undercoordinated C atom with three Si neighbours near the interface of 4H-SiC/SiO2 on the polar faces of the 4H-SiC, 0.8 Å into the 4H-SiC from interface 2, the C face, (000-1), of 4H-SiC against SiO2, total charge +1, reaction: among the atoms of C-H + H in a bond of the channel, a step that breaks C-H and Si-H and forms C-H and C-Si
functional: HISS
remark: one path at one site in one model; the products have a lower arrangement; the same calculation in HSE06 missed its lab check
ΔE_final relative to neutral dangling bond alone, H2 in the gas phase and a hole at the valence band maximum of 4H-SiC: -2.20 eV